Simulation summary

[r²SCAN+rVV10] GeIr2O7 in P2_1/c: calculated density = 9.37 g/cm³, formation energy ΔE_cp relative to the most competing phases = 52 meV per atom, cohesion energy = 5.04 eV per atom, density of states at the Fermi energy = 0.21 per eV per atom
[r2SCAN] Al2O3 in C2/m: calculated density = 3.17 g/cm³, formation energy ΔE_cp relative to the most competing phases = 159 meV per atom, cohesion energy = 6.29 eV per atom [measured: density 3.69 g/cm³ (θ); Al2O3 (phase not stated): cohesive energy 3081.9 kJ/mol (atomization enthalpy from thermochemical formation enthalpies)]
[r2SCAN] Sn4Mn7Ti5 in P-43m: calculated density = 6.90 g/cm³, formation energy ΔE_cp relative to the most competing phases = -1 meV per atom, cohesion energy = 3.94 eV per atom, density of states at the Fermi energy = 0.55 per eV per atom
[r²SCAN+rVV10] PtBiS3 in P3: calculated density = 7.33 g/cm³, formation energy ΔE_cp relative to the most competing phases = 73 meV per atom, cohesion energy = 3.97 eV per atom, density of states at the Fermi energy = 0.08 per eV per atom
[r²SCAN+rVV10] WMg3P4 in Pca2_1: calculated density = 4.57 g/cm³, formation energy ΔE_cp relative to the most competing phases = 183 meV per atom, cohesion energy = 3.99 eV per atom
[r²SCAN+rVV10] NbLaF7 in C2/c: calculated density = 5.15 g/cm³, formation energy ΔE_cp relative to the most competing phases = 22 meV per atom, cohesion energy = 5.73 eV per atom
[r²SCAN+rVV10] V3MnAg2S8 in P2_13: calculated density = 4.37 g/cm³, formation energy ΔE_cp relative to the most competing phases = 10 meV per atom, cohesion energy = 4.38 eV per atom, density of states at the Fermi energy = 0.46 per eV per atom
[r2SCAN] LaMnNi2 in Pmmn: calculated density = 7.28 g/cm³, formation energy ΔE_cp relative to the most competing phases = 13 meV per atom, cohesion energy = 4.38 eV per atom
[r2SCAN] Hf2MnCaSe6 in Fdd2: calculated density = 5.99 g/cm³, formation energy ΔE_cp relative to the most competing phases = 59 meV per atom, cohesion energy = 4.85 eV per atom
[r²SCAN+rVV10] Ti3AlP4 in P63/mmc: calculated density = 3.88 g/cm³, formation energy ΔE_cp relative to the most competing phases = 216 meV per atom, cohesion energy = 5.05 eV per atom, density of states at the Fermi energy = 0.34 per eV per atom
[r²SCAN+U] Ti2MgO4 in Imm2: calculated density = 4.08 g/cm³, formation energy ΔE_cp relative to the most competing phases = 117 meV per atom [measured: Ti2MgO4 (spinel, Fd-3m): density 4.05 g/cm³ (pycnometry)]
[r²SCAN+rVV10] Ta2Cu2Se5 in P2: calculated density = 7.20 g/cm³, formation energy ΔE_cp relative to the most competing phases = 44 meV per atom, cohesion energy = 4.95 eV per atom, density of states at the Fermi energy = 0.13 per eV per atom
[r²SCAN+U] Sc2Ni2O5 in P-1: calculated density = 5.21 g/cm³, formation energy ΔE_cp relative to the most competing phases = 52 meV per atom
[r²SCAN+rVV10] AlNi4PSe4 in R3m: calculated density = 5.86 g/cm³, formation energy ΔE_cp relative to the most competing phases = 97 meV per atom, cohesion energy = 4.25 eV per atom
[r2SCAN] TaFe2Ca2N5 in Pca2_1: calculated density = 5.26 g/cm³, formation energy ΔE_cp relative to the most competing phases = 79 meV per atom, cohesion energy = 5.41 eV per atom
[SCAN] LiOH in P4/nmm: calculated density = 1.52 g/cm³ [measured: density 1430 kg/m³]
[r2SCAN] CaF2 in P4/mmm: calculated density = 3.18 g/cm³, formation energy ΔE_cp relative to the most competing phases = 250 meV per atom, cohesion energy = 5.28 eV per atom [measured: CaF2 (Fm-3m): cohesive energy 370 kcal/mol (total bonding energy per mole of formula units); CaF2 (cubic, Fm-3m): density 3.18 g/cm³ (293 K)]
[r2SCAN] PtCa3As2 in Pnma: calculated density = 5.33 g/cm³, formation energy ΔE_cp relative to the most competing phases = 37 meV per atom, cohesion energy = 4.19 eV per atom
[r2SCAN] BeRb2O2 in I4/mmm: calculated density = 3.38 g/cm³, cohesion energy = 4.06 eV per atom
[r2SCAN] Cu4Pd3Ni in Im-3m: calculated density = 10.25 g/cm³, formation energy ΔE_cp relative to the most competing phases = 71 meV per atom, cohesion energy = 4.10 eV per atom, density of states at the Fermi energy = 0.46 per eV per atom
[r²SCAN+U] MnCu5O4 in P-1: calculated density = 5.94 g/cm³, formation energy ΔE_cp relative to the most competing phases = 56 meV per atom
[r2SCAN] TiRbTe2 in C2/m: calculated density = 3.92 g/cm³, formation energy ΔE_cp relative to the most competing phases = 9 meV per atom, cohesion energy = 3.55 eV per atom
[r2SCAN] Zn2CaO3 in Imm2: calculated density = 4.81 g/cm³, formation energy ΔE_cp relative to the most competing phases = 26 meV per atom, cohesion energy = 4.40 eV per atom
[r2SCAN] NbCaO2N in Pmc2_1: calculated density = 4.80 g/cm³, formation energy ΔE_cp relative to the most competing phases = 7 meV per atom, cohesion energy = 6.34 eV per atom